PBEsol ΔSCF on r²SCAN+rVV10 geometries predicts that a Si atom (bonded to H and 3 Cl) of intact adsorbed SiHCl3 on clean C54-TiSi2(001) slab (coverage 0.64 per nm²) (remark: not checked against measurements; the thin slab distorts; the surface is metastable, as it has a lower form; at best metastable, as a reacted form is lower) has a Si 2p3/2 binding energy shift vs. gaseous SiHCl3 (reference Si bonded to H and 3 Cl) after adding the work function of the surface without the adsorbate of -2.58 eV.

r²SCAN ΔSCF on r²SCAN+rVV10 geometries predicts that a Si atom (in H6NSi2; bonded to 3 H and N; one of 2 alike) of reacted trisilylamine (split into H6NSi2 (on Si) and SiH3 (on O)) on dried amorphous SiO2 surface with strained, exposed Si and a free OH density of 1.4 nm⁻² (coverage 0.69 per nm²) (remark: not checked against measurements; one small patch, and a learned potential made the glass; the surface is metastable, as it has a lower form; other products may be lower) has a shift in Si 2p3/2 binding energy from that of Si bonded to 3 H and N in SiH3(NSi2H6) vapor of -0.23 eV, an initial-state part of the Si 2p3/2 shift (relative to Si bonded to 3 H and N in gaseous SiH3(NSi2H6)) of 0.42 eV and a final-state (screening) part of the Si 2p3/2 shift (relative to Si bonded to 3 H and N in gaseous SiH3(NSi2H6)) of -0.65 eV.